Computed values

| Formula | Symmetry | Theory | Bulk modulus B [GPa] |
|---|---|---|---|
| LiPd6In8 | No. 148 | r²SCAN | 98 |
| Li2ZnSnSe4 | No. 121 | r2SCAN+rVV10 | 40 |
| Sc5HfN4 | No. 12 | r²SCAN | 152 |
| SrV10O15 | No. 64 | r2SCAN+U | 172 |